Calculated properties

Formula & Symmetry & Functional & Co orbital moment for magnetization along the b axis [Bohr magnetons] \\
\hline
Co$_{2}$ZnGe & P4/mmm, #123 & r2SCAN+SOC & 0.029 \\